orthorhombic YCoB2 [Pnma, orthorhombic], at T = 300 K
functional: r²SCAN
a-axis κ_ph within one 100 nm crystallite: 12 W/(m·K)
intragranular κ_lat along the b axis (grain size 100 nm): 14 W/(m·K)
intragranular κ_lat along the c axis (grain size 100 nm): 13 W/(m·K)